Calculated properties

AM05 predicts that cubic spinel CdIn2O4 (+1.6% (001) biaxial strain) has an electron effective mass of 0.14 electron masses.
PET-OMAD-S (machine-learned potential) predicts that monoclinic ordered PdGe0.5Si0.5 in P21 (+1.5% (100) biaxial strain) has an energy relative to the unstrained cell of 2.480 meV/atom and a mean in-plane stress, positive in tension of 1.775 GPa.
DFT-PBEsol predicts that rhombohedral AgNO3 in R-3c (remark: without LO-TO splitting) has a highest zone-center phonon of 1307 cm⁻¹.
CHGNet 0.3.0 (machine-learned potential) gives Ti5CN4 in Immm (-1.6% uniaxial strain along [001]) an energy relative to the unstrained cell of 1.693 meV/atom and a uniaxial stress, positive in tension of -3.466 GPa.